Simulation summary

GaIn₃P₄ (P4̄3m); BEEF-vdW; formation energy from the elements -0.25 eV per atom
CSi₅ (I4̄m2), pressurized to 2.5 GPa; mBEEF; density of states N(E) averaged over approximately E_F ± 0.2 eV 0.031 states/eV per atom
Ga₅In₃Sb₈ (P3m1); r²SCAN; cell volume per atom 31.2 Å³/atom
Ag2GeTe3 (Imm2); PET-OMat-S (machine-learned potential); bulk modulus B_0 39 GPa
MnAl (Pm-3m), +1.6% biaxial strain in the (110) plane, other dimensions held; LDA (remark: without LO-TO splitting); highest-frequency Γ mode without LO–TO splitting 344 1/cm
Ga₄GeO₄ (I4̄); LDA; theoretical E_g 0.58 eV
Ca₂S₄Th (Cmmm), -4.5% [001] uniaxial strain, lateral dimensions fixed; HSE06+BSE; refractive index at λ = 589 nm from the Bethe–Salpeter equation 2.480
CdHgSe₂Te₂Zn₂ (Cm); HSE; theoretical E_g 0.98 eV
Ir2RhNi (I-4m2); GGA-PBEsol; density of states N(E) averaged over approximately E_F ± 0.2 eV 1.216 states/eV per atom; average Fermi velocity 3.571 10⁵ m/s; Hill shear modulus 175.2 GPa; VRH-averaged elastic modulus E 446.0 GPa; C11 482.8 GPa; C12 252.3 GPa
MgTaZn2 (Fm-3m); GGA-PBEsol; C44 68.95 GPa; polarization-averaged intraband plasma energy 4.921 eV; direction-averaged ρλ 8.164 10⁻¹⁶ Ω m²; polycrystalline Poisson's ratio ν (Hill average) 0.365
FrPdS2 (Cmcm); PET-MAD-S 1.6 (machine-learned potential) (remark: doubtful: it relaxed to a cell whose proportions differ from the given one's by over 8%); cell volume per atom 36.2 Å³/atom
Co₄NiSc₅ (P4/mmm), uniaxial strain ε = +1.6% along [100]; r²SCAN; lowest zone-center optical phonon frequency (negative if imaginary) 64.45 1/cm
delafossite CuO₂Sc (R3̄m), +1.5% (112̄0) biaxial strain, out-of-plane dimension fixed; r²SCAN (remark: without LO-TO splitting); highest-frequency Γ mode without LO–TO splitting 666 1/cm
S₆SnTiZr (P3m1); rVV10 (remark: without LO-TO splitting); highest-frequency Γ mode without LO–TO splitting 349 1/cm
Ag₂In₂STe₃ (C2), pressurized to 1.5 GPa; GGA-PBEsol (remark: without LO-TO splitting); highest-frequency Γ mode without LO–TO splitting 292 1/cm
Ag₂LaMg (R3̄m); HSE; density of states N(E) averaged over approximately E_F ± 0.2 eV 0.708 states/eV per atom; average Fermi velocity 5.668 10⁵ m/s
AsGa₅Sb₄ (R3m); r2SCAN+SOC; formation energy from the elements -0.26 eV per atom
Sr2HfS4 (Pbam); GGA-PBEsol (remark: without LO-TO splitting); highest-frequency Γ mode without LO–TO splitting 330 1/cm
AuLa₂Si (Pmmm); HSE; cell volume per atom 26.1 Å³/atom
O₃SnSr (Imma); r²SCAN; lowest zone-center optical phonon frequency (negative if imaginary) 72.39 1/cm; average high-frequency dielectric constant 3.967; mean long-wavelength refractive index 1.992
Br₄LiNaRb₂ (P4mm); LDA (remark: doubtful); orientationally averaged effective hole mass (harmonic average) 0.847 m_e
Al₄As₃InN₂ (R3m), constrained to the InAl₄N₂P₃ lattice; GGA-PBEsol; lowest zone-center optical phonon frequency (negative if imaginary) 30.76 1/cm
rocksalt HfN (Fm3̄m), applied [001]–[110] shear of +3.6%; r²SCAN; ⟨d_NN⟩ 2.263 Å; d_min(Hf–first shell) 2.263 Å; maximum first-shell Hf–neighbour separation r_max 2.263 Å
AlAuSe₄Si (I4̄); vdW-DF3-opt1; average electron effective mass 0.16 m_e
Al₃AsGaN₃ (P3m1), -2.4% (0001) biaxial strain, out-of-plane dimension fixed; r²SCAN; ⟨d_NN⟩ 1.951 Å; d_min(N–first shell) 1.873 Å; maximum first-shell N–neighbour separation r_max 1.961 Å
AsBaRu (P4/nmm); AM05 (remark: doubtful: it relaxed to a cell whose proportions differ from the given one's by over 8%; without LO-TO splitting); highest-frequency Γ mode without LO–TO splitting 264 1/cm
BrPbTeTl (R3m); r²SCAN; formation energy from the elements -0.75 eV per atom
Zr2Zn2Sn (Cmmm); r²SCAN; formation energy from the elements -0.44 eV per atom
stannite-type CuMn2InSe4 (I-42m), -0.75% biaxial strain in the (001) plane; r²SCAN; net magnetization 0.00 μB/atom
RbNa2H3 (Immm); GGA-PBEsol; highest phonon frequency at q = 0 for the cell used in the calculation 900.2 1/cm
AsNa₂PZn₂ (P6̄m2); MS2; formation energy from the elements -0.38 eV per atom
BrIOSr₂ (Ima2), +1.5% (100) biaxial strain, out-of-plane dimension fixed; MACE-MPA-0 (machine-learned potential); E_strained − E_unstrained 2.425 meV/atom; mean in-plane normal stress in the tension-positive convention 0.786 GPa